First-principles data

TaP (space group I4₁md), substitutional Mn on the Ta site, with 5.56% manganese by mBEEF (remark: doubtful: the moment doesn't fit the electron count, so bands are partly filled on this k-mesh) → M_tot per cell 2.765 μB, largest local spin magnetic moment μ_spin 3.466 μB
SnCd₄GeO₈ (space group C2/m) by HISS → computed maximum gap around the Fermi energy 2.741 eV, computed HOMO-LUMO gap 2.741 eV
Sr₃AsSb (space group Pmmn), substitutional Te on the As site, 1 of 6 replaced by r²SCAN → unit-cell parameter a 4.783 Å, length of lattice vector b 7.687 Å, c-axis lattice parameter 9.860 Å, average bond length at the dopant site (7 nearest neighbors) 3.329 Å, ΔV/V (per-atom volumes) 1.380 %
CsB₂TaO₆ (space group Pmn2₁), substitutional Re on the Ta site, 1 of 4 replaced by r²SCAN (remark: doubtful) → largest local spin magnetic moment μ_spin 1.012 μB
Ti2SiAsTe2, neutral Te vacancy in a sheet, 24-atom cell, from the pure elements by PET-OMAD-S (machine-learned potential) → ΔEf 2.49 eV
TaLaN₂O(010) surface (space group Pbcm), d_slab = 11.2 Å by TM (remark: doubtful: it includes the strain energy of another functional's geometry) → E_surf 1.52 J/m^2
PdCoTi₂ (space group P4/mmm) by r²SCAN → enthalpy of formation -0.45 eV atom⁻¹
Fe3CoPtNi3 (space group Fmmm) by r²SCAN (remark: doubtful: it includes the strain energy of another functional's geometry) → enthalpy of formation -0.13 eV atom⁻¹
HfCoNi4 (space group F-43m) by LDA → N(E) within ~0.4 eV of EF 1.397 states/eV per atom, spin polarization near EF -49.29 %, largest local spin magnetic moment μ_spin 1.437 μB
SnPb₄Se₂Te₃(100) surface (space group Imm2), d_slab = 8.9 Å by HSE06 → IP 4.89 eV
SbSe₂ (space group P-3m1), ultrathin sheet, 3-layer by rVV10 → computed Eg 0.00 eV
NiCoB (space group Fdd2) by LDA → N(E) within ~0.4 eV of EF 0.903 states/eV per atom